compound; symmetry; method; K0 [GPa]; experimental value
monoclinic NaLi3H4Se4; C2, #5; PET-MAD-S 1.6+D3(BJ) (machine-learned potential); 18; -
triclinic Na2TlBiI4Br2; P1, #1; DFT (PBEsol); 14; -
tetragonal Sc3RhZn2; P4/mmm, #123; DFT (PBEsol); 100; -
MgPtCu2; P4/mmm; PET-OMat-S (machine-learned potential); 130; -
TiSiO4; Cmmm; r2SCAN meta-GGA; 269; -
SnSi7C2Ge6; Imm2; MACE-MPA-0 (machine-learned potential); 69; -
hexagonal close-packed iridium; -; r2SCAN meta-GGA; 376; Ir (fcc, Fm-3m): bulk modulus = 370 GPa
Ba2GaTaO6; P4/mmm; PET-OMAD-S (machine-learned potential); 153; -